Crystal & Space group & Case & Functional & Remark & Result \\
\hline
OH adsorption on chlorinated monoclinic HfO$_2$(-111) bearing 2.3 μ1-Cl and 6.9 μ2-Cl per nm² & - & molecular adsorption, coverage 0.76 nm⁻² & RPBE-D3//r²SCAN+rVV10 & not checked against measurements; a bond of the surface opens & E$_{slab}$+ads − E$_{slab}$ − E$_{ads}$,free -1.80 eV \\
reaction [SbF(OH)$_5$]⁻ + HF ⇌ [SbF$_2$(OH)$_4$]⁻ + H$_2$O in aqueous solution & - & - & ωB97M-V/SMD//B3LYP-D4 with 12 explicit outer waters plus a DLPNO-CCSD(T) correction found without them & not checked against measurements, and ωB97M-V/SMD's mean absolute error on binding constants is 1.8 log units & log K at 25 °C 4.6 \\
a shorted capacitor of wurtzite Al0.75Sc0.25N (0001) between Zr(0001) electrodes & - & 8 cation planes thick, ordered alloy with zigzag chains of the rarer cation, hcp Zr strained to fit the film, single domain, at the interface that the polarization points toward & r²SCAN+rVV10 & not checked against measurements; an interface reacted & interlayer spacing between the last cation layer of the film and the first electrode layer 2.45 Å; out-of-plane buckling of the electrode's atomic layer adjacent to the film 0.30 Å; Bader charge per unit area of the electrode half nearer the interface 2.12 e/nm²; average Bader charge of the film's outermost N atoms -2.29 e; greatest out-of-plane protrusion of the film's N atoms past its interfacial cation layer -0.34 Å \\
beta-SiC & - & H in an interstitial position next to the C vacancy, 3C polytype, charge 0, spin 1/2, about C2v symmetry, nucleus: Si with 1 H at 1.63 Å and 3 C at 1.87 to 1.89 Å, with the most spin, mean of 2 alike & PBEsol on HSE06 geometries & another electronic state than HSE06's; the isotropic part lacks core polarization & Fermi-contact hyperfine coupling a for silicon-29 -6.31 MHz; anisotropic ²⁹Si hyperfine constant b (A∥ = a + 2b) -0.98 MHz \\
single H$_2$S molecule on free-standing 1L h-BN with a triangular N-centred four-atom vacancy whose 6 edge atoms are replaced by O & - & - & r²SCAN+rVV10 & - & ZPE correction to the energy of the transition state for passing through, relative to the free gas 0.127 eV \\
gaseous BMeBr & - & name: bromo(methyl)boron & ωB97M-V//ωB97X-D3(BJ) & - & adiabatic ionization energy 6.49 eV \\
amorphous Al$_2$O$_3$ with 7.2 OH/nm² & - & reaction [C4H9O3P]H* + MoCl5 → [C4H9O3P]MoCl4* + HCl at a full inhibitor layer of butylphosphonic acid (bound by BuPO3H2 + OH* → PC4H10O3* + H2O; 5.4 per nm²), 1.11 nm² surface unit cell, gas-phase pressure of 10 Pa & transition-state theory on r²SCAN+rVV10 & not checked against measurements; from a constrained structure, not a true saddle; one patch of a glass that a learned potential made; the reference layer relaxed to a lower form; the slab has a lower form; the true top may be higher; with estimated vibrations & Arrhenius activation energy for reaction from the adsorbed state (400 °C) 1.59 eV; log10 A (s⁻¹), reaction from the adsorbed state, 400 °C 10.3; log10 of the rate constant from the adsorbed state in s⁻¹ at 400 °C -1.6; log10 of the reaction probability at 400 °C -15.3 \\
ZnO (zinc oxide) & - & As replacing O, charge state -1 & r²SCAN & - & smallest eigenvalue of the on-site force-constant matrix of As 15.5 eV/Å²; middle eigenvalue of the on-site force-constant matrix of As 15.6 eV/Å²; on-site force constant of As along the stiffest direction 15.6 eV/Å² \\
m-phase Hf$_{0.5}$Zr$_{0.5}$O$_2$ (P21/c) with a cerium content of 6.25% of all cations & - & ε$_{xx}$ = ε$_{yy}$ = -2% referred to the polar phase's (001) plane, this phase's own lowest-energy orientation, one SQS realization, Hf$_{15}$Zr$_{15}$Ce$_2$O$_{64}$ & r²SCAN+rVV10 & - & Q$_{Bader}$(Ce), mean 2.40 e; Q$_{Bader}$(Hf), mean 2.71 e; Q$_{Bader}$(Zr), mean 2.68 e; Q$_{Bader}$(O), mean -1.34 e \\
CH$_2$CCHCH(a) → CH$_2$CCHC(a) + H(a) on the Rh(111) facet & - & - & harmonic transition-state theory on RPBE//rev-vdW-DF2 & - & log10 of the forward rate constant in s⁻¹ at 200 °C 8.1; log10 of the forward rate constant in s⁻¹ at 300 °C 8.9; log10 of the forward rate constant in s⁻¹ at 400 °C 9.5; base-10 logarithm of the per-site reverse rate constant in s⁻¹ at 300 °C and unit coverages 8.4 \\
a-InZnO (In:Zn = 1:5) & - & O atom (bonded to 4 Zn; 2.54 Å from the defect) at interstitial H (charge -1; as H on metal; nearest metals Zn at 1.6 Å, Zn at 1.9 Å, Zn at 2.4 Å, Zn at 2.4 Å and Zn at 2.9 Å) & r²SCAN & such values missed their lab check; a learned potential made the glass; usually not the lowest form at this charge & ¹⁷O quadrupole coupling C_Q (eQV_zz/h) 2.73 MHz; EFG asymmetry parameter η 0.57 \\
a-GaZnO (Ga:Zn = 2:1) & - & Ga atom (bonded to 4 O; 3.02 Å from the defect) at interstitial H (charge -1; as a hydroxyl; nearest metals Ga at 2.4 Å, Zn at 2.4 Å, Ga at 2.7 Å, Ga at 2.9 Å and Ga at 2.9 Å) & LAK on r²SCAN geometries & such values missed their lab check; a learned potential made the glass; metals trap two of the electrons, and in HSE06 such forms are almost never as stable as charge +1; includes a lasting rearrangement of the glass & gallium-71 quadrupolar coupling C_Q 10.6 MHz \\
gas-phase dissociation MoCp(allyl)(CO)⁺ → MoCp(CO) + allyl⁺ & - & - & ωB97M-V//ωB97X-D3(BJ) & not checked against measurements; a ground state's spin is unsure & dissociation energy at 0 K 5.21 eV \\
a stack of WSe2, MoSe2 and WSe2 (bottom to top) in AbA CaC AbA stacking & - & sites lettered from the bottom, anions in capitals, strained to a common lattice & r²SCAN+rVV10 & not checked against measurements & contribution of layer 2 from the bottom to the conduction band minimum 100 %; contribution of layer 3 from the bottom to the conduction band minimum 0.00 % \\
hydroxylated monoclinic ZrO2(-111), with 4.5 bridging OH per nm² & - & reaction O-H* + Ru(tmm)(CO)3 → O-Ru(CO)3(tmm·H)* (Ru(tmm)(CO)3 = tricarbonyl(trimethylenemethane)ruthenium) at a full inhibitor layer of acetic acid (bound by AcOH + OH* → C2H3O2* + H2O; 4.5 per nm²), less one molecule per cell,, 1.33 nm² cell & r²SCAN+rVV10 & not checked against measurements & energy of the transition state with respect to the separated reactants 1.08 eV; E$_{TS}$ − E$_{IS}$, with the adsorbed state as initial state (IS) 1.99 eV; shift of the transition-state energy by the inhibitor, inhibited less uninhibited surface, each at its best site 0.85 eV; reaction energy to the adsorbed products, relative to the separated reactants 0.14 eV \\
gas-phase dissociation SnMe3(OSiMe3) → SnMe3 + OSiMe3 & - & - & r²SCAN-D4//ωB97X-D3(BJ) & not checked against measurements & BDE at 0 K 4.10 eV \\
aqueous equilibrium [Ag(NH3)3]⁺ + NH3 ⇌ [Ag(NH3)4]⁺ & - & - & ωB97M-V/SMD//B3LYP-D4 with no outer waters & this method missed its lab check; the method's mean absolute error on like measurements is 8.1 log units & log10 of the stability constant at 25 °C -1.0; Δ$_r$G⦵(25 °C) 5.8 kJ mol⁻¹ \\
adsorbed layer of CH$_3$ on Al-terminated Al$_3$Ta(110) & - & surface cell area 1.4 nm² & RPBE//rev-vdW-DF2 & not checked against measurements; the surface itself rearranges; at best metastable in rev-vdW-DF2 & mean adsorption energy per adsorbate at 10.0 per nm² (negative values mean binding) -1.10 eV \\
dissociative electron attachment to gas-phase RhOI yielding RhI⁻ + O & - & - & B2GP-PLYP-D3(BJ)//ωB97X-D3(BJ) & not checked against measurements & 0 K thermochemical threshold energy 2.35 eV \\
amorphous InGaZnO4 (cooled at 270 K/ps) & - & O atom (bonded to 2 In and 1 Zn; 2.80 Å from the defect) at an O vacancy (charge +2; the missing O was bonded to 3 In; nearest metals In at 2.3 Å, In at 2.5 Å, In at 2.7 Å, In at 3.2 Å and Ga at 3.5 Å) & r²SCAN & not checked against measurements; a learned potential made the glass; without the cell's charged background, about 0.2 eV higher per unit of positive charge; with the core hole its sign may differ & ΔE$_B$(O 1s, initial state) with respect to the pristine-film O average -0.78 eV; O 1s binding energy shift in the initial-state approximation, relative to the same atom without the defect -0.11 eV \\
Hf$_{0.5}$Zr$_{0.5}$O$_2$ (orthorhombic, (100) orientation) on SiO$_2$ (amorphous) & - & O atom (bonded to 2 Hf at 2.09 to 2.10 Å and 1 Zr at 2.21 Å; 2.5 Å from the defect's centre; 5.5 Å into the orthorhombic Hf0.5Zr0.5O2 from the interface) at an O vacancy (charge +2; 3.0 Å into the orthorhombic Hf0.5Zr0.5O2 from the interface) in a stack & PBEsol ΔSCF on HSE06 geometries & atoms' shifts narrowly missed their lab check; one small model of the interface; the alloy is an ordered stand-in & O 1s binding energy shift with respect to the same atom without the defect 0.51 eV; O 1s chemical shift due to initial-state effects, relative to the same atom in the defect-free system 0.58 eV; contribution of final-state screening to the oxygen 1s XPS shift compared with the same atom without the defect -0.07 eV \\
Ni-Al compound Ni$_2$Al$_3$ & P-3m1, #164 & Cu replacing Al, Al (1a) site & RPBE & not checked against measurements & defect formation energy relative to the lowest-energy Cu site at the Ni-rich limit where a native defect becomes spontaneous 0.75 eV; defect formation energy relative to the lowest-energy Cu site at the Al-rich limit where a native defect becomes spontaneous 2.09 eV; formation energy relative to the most stable Cu site, at the midpoint of the chemical potential range 1.35 eV \\
silicon (100)-(2×1) surface with one NH$_2$ group and one hydrogen atom per dimer and the groups lined up on one side of the row & - & band of the symmetric N-H stretch of weakly hydrogen-bonded NH2 bonded to Si (one mode per cell) at the reacting site after the step N-H* + SiMe3(NMe2) → N-SiMe3* + HNMe2, cell area 1.2 nm² & r²SCAN+rVV10 & the product may have lower forms & average length of the bonds undergoing the stretching vibration 1.013 Å; Cartesian interatomic force constant along the bond 41.3 eV/Å²; hydrogen-bonding distance r(H···C) 2.49 Å \\
V_O in amorphous In-Zn-O (In:Zn = 1:3 at. ratio) & - & - & r²SCAN & a learned potential made the glass; not checked against measurements; the RPA puts such levels lower in energy; leaves out sites that trap nothing; some of its traps are shallow in r2SCAN, and may ionise in a larger cell & standard deviation of the (+2/0) charge transition level over sites 0.29 eV; standard deviation over sites of the transition level ε(+2/0), including any exothermic hop at each charge 0.28 eV; σ$_{sites}$ of the +2/0 transition level, both charges at a single site 0.21 eV \\